DFT results

Compound & System & Functional & Remark & ⁹¹Zr anisotropic hyperfine coupling constant b (A∥ = a + 2b) [MHz] \\
\hline
monoclinic O$_2$Zr & H interstitial, charge 0, spin 1/2, about C1 symmetry, nucleus: Zr with 7 O at 2.08 to 2.26 Å, 3.24 Å from the atom with the most spin & HSE06 hybrid DFT & hardly checked against measurements for such a metal; this charge is never the stable one; the orbital term is left out, and may be large; the isotropic part lacks core polarization & -5.87 \\